Calculated properties

transition-state theory on optB88-vdW//r²SCAN+rVV10 predicts that the reaction O-H* + IMe → O* and (IMe·H)* (IMe = 1,3-dimethylimidazol-2-ylidene) on amorphous SiO2 with 4.1 OH per nm² (1.45 nm² cell, gas at 10 Pa) (remark: r2SCAN+rVV10 missed its lab check on sticking probabilities; no saddle was found; one patch of a glass that a learned potential made; the product can fall back, so it assumes a further step that takes 1 s; the reference surface relaxed to a lower form; the slab has a lower form) has a base-10 logarithm of the per-site net rate in s⁻¹ at 150 °C, assuming no competing reactions of 4.4, a base-10 logarithm of the per-site net rate in s⁻¹ at 250 °C, assuming no competing reactions of 4.4, a base-10 logarithm of the per-site net rate in s⁻¹ at 350 °C, assuming no competing reactions of 4.2 and a base-10 logarithm of the per-site net rate in s⁻¹ at 450 °C, assuming no competing reactions of 2.4.
transition-state theory on r²SCAN+rVV10 predicts that the reaction N-H* + MoCl5 → N-MoCl4* + HCl at a full inhibitor layer of 1,2,4-triazole (bound by triazole + NH2* → C2H2N3* + NH3; 3.4 per nm²), less one molecule per cell, on amorphous Si3N4 with 4.3 NH2 and 4.3 NH per nm² (1.16 nm² cell, gas at 10 Pa) (remark: not checked against measurements; an unconfirmed saddle; its edge-sharing tetrahedra may be unusually reactive; one patch of a glass that a learned potential made; the slab has a lower form; with estimated vibrations) has a base-10 logarithm of the per-site net rate in s⁻¹ at 250 °C, assuming no competing reactions of -1.6, a base-10 logarithm of the per-site net rate in s⁻¹ at 400 °C, assuming no competing reactions of -0.5 and a base-10 logarithm of the per-site net rate in s⁻¹ at 550 °C, assuming no competing reactions of -0.5.